DFT results

NaNbSe2 (P-6m2)
functional: DFT (PBEsol)
calculated band gap: 0.37 eV